Calculated properties

Crystal; Case; Method; Remark; Computed mean energy of the lowest majority-spin Mn d level in the gap above the valence band edge [eV]; Computed bottom of the lowest majority-spin Mn d level in the gap (above the valence band edge) [eV]; Computed top of the lowest majority-spin manganese d state in the gap, referenced to the valence band top [eV]; Occupation of the lowest Mn d gap level in the majority-spin channel [%]; Share on Mn of the lowest majority-spin Mn d level in the gap [%]
R3m-phase InGaZnO4 doped on the Zn site at Mn/(Mn + Zn) = 11.1 at.% (1.4×10²¹ Mn atoms/cm³); host crystal with unmixed Ga and Zn layers at its undoped r2SCAN lattice constants, regularly spaced neutral dopants, without spin-orbit effects; HSE06 on r²SCAN geometries; "not checked against measurements; the valence band edge is ill-defined"; 0.19; 0.16; 0.22; 100; 56